- Si(110) with a monolayer of H (one on each outermost Si atom), etch step (*Si)(*SiH)SiF2 + H2O2(g) → (*Si)SiF2(OH) + *SiH(OH) (H2O2 breaking the Si-Si chain bond; once the site has reacted with 1 HF), cell area 1.25 nm²: HSE06-D3(BJ)//r2SCAN+rVV10 (remark: not checked against measurements) reaction energy (from the separated reactants to the product) -4.69 eV, reaction energy (from the separated reactants to the product, at the best site found) -4.76 eV
- formation of Ta(CH3CH(CH2)CH3)F4* and Al(CH3CH(CH2)CH3)2F* from TaF4* and Al(CH3CH(CH2)CH3)3F* on the Al-terminated (110) facet of Al3Ta: rev-vdW-DF2 (remark: this method puts whole depositions too far uphill) reaction energy (each species adsorbed separately) -0.22 eV
- AlHI2(a) → AlHI(a) + I(a) on CoAl(110)-Al/Co: RPBE//rev-vdW-DF2 (remark: this method puts whole depositions too far uphill; an adsorbate has partly split) reaction energy (each species adsorbed separately) -0.76 eV
- dissociation of adsorbed CH3CH2CO into adsorbed CH3CHCO and H on Co(0001): r2SCAN+rVV10//rev-vdW-DF2 (remark: not checked against measurements) reaction energy (each species adsorbed separately) 0.12 eV
- otherwise clean Si(001)-2×1 with one P atom substituted at the nearest equivalent top-layer site that is not bonded to the site, reaction SiH3* → SiH2* + H* (decomposition of an adsorbed fragment; the group's H moves to a surface Si atom that is three or more bonds from its site, and its Si atom bonds to a surface Si atom that is two bonds from its site) at the two atoms of one dimer (Si-SiH3 and Si-H), 2.36 nm² supercell: RPBE//r2SCAN+rVV10 (remark: not checked against measurements; a bare dimer is flat rather than buckled in some state) reaction energy -0.25 eV, reaction energy (to the product, at the best site found) -0.67 eV
- NH2/NH-terminated β-Si3N4(0001) (6.0 NH2/nm², 6.0 NH/nm²), etch step (*N)2GeF2 + HCl(g) → (*N)GeClF2 + *NH (HCl breaking the Ge-N back bond; once the site has reacted with 1 HF; Ge in place of the reacting Si atom; the site also has a dative bond to *NH2), cell area 1.50 nm²: HSE06-D3(BJ)//r2SCAN+rVV10 (remark: not checked against measurements; other bonds change too) reaction energy (from the separated reactants to the product, at the best site found) -0.80 eV
- CoF2(a) → CoF(a) + F(a) on CoSi(100)-Co/Si: r2SCAN+rVV10//rev-vdW-DF2 (remark: this method puts whole depositions too far uphill; the energy of spin polarization is rev-vdW-DF2's; the slab's lower magnetic state isn't used) reaction energy (each species adsorbed separately) -0.44 eV
- dissociation of adsorbed CHCHCHCH into adsorbed CHCHCHC and H on Ru(0001): optB88-vdW//rev-vdW-DF2 (remark: not checked against measurements) reaction energy (each species adsorbed separately) -0.34 eV
- the reaction IrCp(CO)2* + O* → Ir(CO)2* + cyclo[CH(O)CHCHCHCH]* on Ir(211): rev-vdW-DF2 (remark: this method puts whole depositions too far uphill; a pose with a barely broken bond is lower) reaction energy (each species adsorbed separately) 0.08 eV
- amorphous-phase Al2O3, reaction Al-O + NH3 → Al-NH2 + H-O of one molecule with one Al-O bond, one bond selected for low E_product, r = 1.75 Å, θ(Al–O–Al) = 141°, nearest neighbors of attacked Al: 4 O, of leaving O: 2 Al: r2SCAN on r2SCAN+rVV10 geometries (remark: the same calculation in r2SCAN+rVV10 missed its lab check on reaction energies; a learned potential made the glass; other bonds change too; the search is unsure in glasses with a metal; the molecule splits at another bond first; the attacked bond doesn't fully break) reaction energy (from the free gas and the empty glass, negative if favourable) 0.03 eV
- the reaction H2O* + O* → 2 OH* on Al/Ir-terminated IrAl(110): RPBE//rev-vdW-DF2 (remark: not checked against measurements) reaction energy (each species adsorbed separately) 0.02 eV
- the reaction Mo(OH)* → Mo* + OH* on Mo/N-terminated β-Mo2N(001): r2SCAN+rVV10//rev-vdW-DF2 (remark: this method puts whole depositions too far uphill) reaction energy (each species adsorbed separately) 0.82 eV
- amorphous MoO3 with 4.1 × 10¹⁴ OH/cm² (model of Mo native oxide), reaction Hf(NMe2)4 → Hf(NMe2)3* + NMe2* (Hf(NMe2)4 = tetrakis(dimethylamido)hafnium) at a full inhibitor layer of butanethiol (bound by BuSH + OH* → C4H9S* + H2O; 4.1 per nm²), less one molecule per cell,, surface cell area 1.46 nm²: optB88-vdW//r2SCAN+rVV10 (remark: not checked against measurements; in the adsorbed product the ligand only bridges to the surface; one patch of a glass that a learned potential made) reaction energy (from the separated reactants to the adsorbed products) -1.29 eV
- dissociation of adsorbed CCCCHO into adsorbed CCCCO and H on Mo(110): r2SCAN+rVV10//rev-vdW-DF2 (remark: not checked against measurements) reaction energy (each species adsorbed separately) 0.36 eV
- SiCl2F_ads → SiClF_ads + Cl_ads on silicon-terminated Mo3Si(110): rev-vdW-DF2 (remark: not checked against measurements) reaction energy (each species adsorbed separately) 0.17 eV
- bare Cu(111) surface, reaction MoCl4* → MoCl3* + Cl* (further dissociation; following MoCl5 → MoCl4* + Cl*; the grafted Mo is bonded to three Cu of the surface), 0.88 nm² supercell: r2SCAN+rVV10 (remark: not checked against measurements) reaction energy 0.54 eV